PET-OMAD-S (machine-learned potential) gives V4NbZr [No. 216] a softest optical mode frequency at q = 0 (negative if unstable) of 134.1 1/cm.

BEEF-vdW gives SnPbSe2 [No. 123] (-0.8% (001) biaxial strain) an elastic strain energy of 1.493 meV/atom and a ⟨σ∥⟩ (tension positive) of -0.990 GPa.

DD-RSH-CAM gives InSeF [No. 12] a computed Eg (direct) of 2.919 eV.

BEEF-vdW predicts that RhAl [No. 65] has an electronic density of states near the Fermi level (within about 0.4 eV) of 0.367 states/eV per atom.

r2SCAN meta-GGA gives Y3CuSi2Al3 [No. 189] a bulk resistivity at room temperature of 36 μΩ cm.

PET-OMat-S (machine-learned potential) predicts that WPtBaO6 [No. 149] has a single-crystal elastic constant C44 of 30.57 GPa, a VRH Poisson's ratio of 0.331, a longitudinal wave velocity of the polycrystalline aggregate of 4.319 km s⁻¹, a transverse wave speed cT in a polycrystalline solid of 2.171 km s⁻¹ and a Debye temperature from elastic constants of 287.5 K.

Experimentally, TiN (Fm-3m) has a formation enthalpy of -336 kJ/mol (NaCl type, 298 K). HSE06 hybrid DFT predicts that rock-salt TiN [Fm-3m] (remark: doubtful: it includes the strain energy of another functional's geometry) has a formation energy of -1.9 eV/atom.

DFT (PBEsol) gives In2GaAs2Bi [No. 8] a bulk modulus of 50 GPa.

DFT (PBEsol) predicts that Mo3Cu2Al3 [P3m1] has an average volume per atom of 15 Å³/atom.

AM05 gives AlHf4AsN2 [No. 187] an electronic density of states near the Fermi level (within about 0.2 eV) of 0.328 states/eV per atom.

r²SCAN+D3(BJ) predicts that Rb2Na2SeTe [P4mm] (remark: doubtful) has a hole effective mass (harmonic mean over directions) of 1.136 m₀.

DFT (PBEsol) predicts that Y2RhAgAl4 [Amm2] has a computed E_gap of 0.0 eV.

DFT (PBEsol) predicts that SnInAgS4 [No. 82] has a single-crystal elastic constant C13 of 23.80 GPa, a single-crystal elastic constant C33 of 44.52 GPa, a single-crystal elastic constant C44 of 21.96 GPa, a VRH Poisson's ratio of 0.270, a longitudinal wave velocity of the polycrystalline aggregate of 3.302 km s⁻¹ and a transverse wave speed cT in a polycrystalline solid of 1.853 km s⁻¹.

DFT (PBEsol) predicts that Hg3ZnTe4 [No. 215] has a formation energy of -0.2 eV/atom.

In experiments on unstrained ZnIn2S4 (R3m), the band gap is 2.86 eV (300 K, direct, allowed, optical). rVV10 gives 3R-indium zinc sulfide (+1.5% (0001) biaxial strain) (remark: doubtful: the gap is so narrow that the bands may be crossed or inverted) a computed E_gap of 0.1 eV.

DFT-LDA predicts that IrHfCa [No. 129] has an electronic density of states near the Fermi level (within about 0.2 eV) of 1.033 states/eV per atom.

N12 predicts that Sc2AgCu [Cmcm] has an average volume per atom of 18 Å³/atom.

WC predicts that BiHgAs [No. 160] has an average volume per atom of 26 Å³/atom.

r2SCAN meta-GGA gives Al5P2As3 [No. 5] a mean high-frequency relative permittivity of 7.862 and a direction-averaged n(0) of 2.804.

DFT-LDA gives Li2KRbSe2 [No. 99] (-1.5% (110) biaxial strain) an εs of 8.

DFT (PBEsol) predicts that BiAlO4 [No. 152] (remark: without LO-TO splitting) has a highest Γ-point phonon frequency of 825 1/cm.

HSE06 hybrid DFT predicts that AlCuRh [No. 164] has a softest optical mode frequency at q = 0 (negative if unstable) of 133.2 1/cm.

r2SCAN meta-GGA gives SnInAgSe4 [No. 82] a formation energy of -0.5 eV/atom.

r2SCAN meta-GGA gives TiGa3AlO8 [No. 8] (external pressure of 10 GPa) a unit-cell edge length a of 11.63 Å, a cell length b of 2.965 Å, a lattice parameter c of 9.375 Å, a density of 5.147 g cm⁻³, a mean nearest-neighbour (NN) spacing of 1.837 Å and a minimum first-shell distance around Ti of 1.873 Å.

r2SCAN meta-GGA predicts that LiGaSeS [I212121] has an εs of 8.

r2SCAN meta-GGA gives CuPt2Co [No. 123] a net spin moment of 0.7 μ_B/atom.

MS-PBEl predicts that HfTiHg [P4/nmm] has an average volume per atom of 20 Å³/atom.

MACE-MPA-0 (machine-learned potential) predicts that aluminum(II) oxide [No. 44] has an average volume per atom of 14 Å³/atom.

LAK gives PbSrSe2 [No. 123] a formation energy of -1.5 eV/atom.

MS2 gives Ru2ZrSb [No. 123] an electronic density of states near the Fermi level (within about 0.2 eV) of 0.369 states/eV per atom and an average band velocity magnitude at EF of 4.383 10⁵ m/s.

PET-MAD-S 1.6 (machine-learned potential) gives SnHgAgCuSe4 [No. 82] a formation energy of -0.3 eV/atom.

r²SCAN+D3(BJ)-ATM gives GaO [Imm2] a mean high-frequency relative permittivity of 4.092 and a direction-averaged n(0) of 2.023.